KN3 (potassium azide) (R-3m, No. 166), under +6.75% shear between [1-100] and [11-20]
functional: r2SCAN+D3(BJ)-ATM
energy relative to the unstrained cell: 1.317 meV/atom
shear stress: 0.314 GPa

KSbS2 (C2/c, No. 15), uniaxial strain ∥ [010]: +1.5%, transverse dimensions constant
functional: r2SCAN
energy relative to the unstrained cell: 0.393 meV/atom
uniaxial stress, positive in tension: 0.274 GPa

ordered HgSe0.5Te0.5 (R3m, No. 160), (11-20) in-plane biaxial strain of +4.5%
functional: SG4
energy relative to the unstrained cell: 26.71 meV/atom
mean in-plane stress, positive in tension: 2.988 GPa

hcp titanium, (10-10) in-plane biaxial strain of +0.5%
functional: PET-OMAD-S (machine-learned potential)
energy relative to the unstrained cell: 0.391 meV/atom
mean in-plane stress, positive in tension: 0.846 GPa

Bi2O2Se (I4/mmm), +3% biaxial strain in the (110) plane
functional: WC
energy relative to the unstrained cell: 15.88 meV/atom
mean in-plane stress, positive in tension: 4.474 GPa

ordered CuSn0.5Si0.5O3 (Pmm2, No. 25), under +1.5% shear between [100] and [010]
functional: PET-OMat-S (machine-learned potential)
remark: not the ground state
energy relative to the unstrained cell: 0.209 meV/atom
shear stress: 0.316 GPa

Nb2O5 (C2/m), +1.6% uniaxial strain along [100]
functional: SOGGA11
remark: doubtful: it relaxed to a cell whose proportions differ from the given one's by over 8%
energy relative to the unstrained cell: 0.300 meV/atom
uniaxial stress, positive in tension: 0.719 GPa

rocksalt lead(II) selenide (Fm-3m, No. 225), under +2.25% shear between [110] and [001]
functional: r2SCAN+rVV10
energy relative to the unstrained cell: 0.819 meV/atom
shear stress: 0.403 GPa

rock-salt TiN (Fm-3m), +1.5% biaxial strain in the (001) plane, other dimensions held
functional: MEAM (force field)
energy relative to the unstrained cell: 9.308 meV/atom
mean in-plane stress, positive in tension: 10.04 GPa

Ga3AlNAs3 (Pm, No. 6), (001) in-plane biaxial strain of +1%
functional: PBEsol
energy relative to the unstrained cell: 2.061 meV/atom
mean in-plane stress, positive in tension: 1.709 GPa

Al6Si5 (R-3c, No. 167), (0001) in-plane biaxial strain of -2.4%
functional: MS-B86bl
energy relative to the unstrained cell: 11.82 meV/atom
mean in-plane stress, positive in tension: -4.136 GPa

NaCl-type cadmium sulphide, (111) in-plane biaxial strain of +1%
functional: r2SCAN
energy relative to the unstrained cell: 1.434 meV/atom
mean in-plane stress, positive in tension: 1.352 GPa